Computed values

Formula	Symmetry	Functional	Remark	Mixing energy relative to HfSTe and HfSeTe in the P2/m structure [meV/atom]
Hf₄SeS₃Te₄	Cm, no. 8	MS1	doubtful: it includes the strain energy of another functional's geometry	0.340